Calculated properties

a proton bound to N at the 180° domain wall on (21-30) in wurtzite GaN, an IDB* with a kink every 2½ cells, whose step moves those kinks, charge +1, one defect per 87 Å² of wall; LDA on r2SCAN+rVV10 geometries (remark: not checked against measurements; uncorrected for its images' field, which can attract the wall); E_b (wall step through the defect, easier direction): 0.755 eV; activation energy for the domain wall to step through the defect (harder direction): 0.759 eV; E_a for domain-wall motion past the defect (overall, easy direction): 1.764 eV; E_a for domain-wall motion past the defect (overall, hard direction): 1.819 eV